Calculated properties

Mn3As2 (No. 12) was studied in r²SCAN, where its bulk modulus B_0 equals 66 GPa. Within HSE06, HZO (No. 14) is found to have a theoretical lowest direct bandgap of 5.37 eV.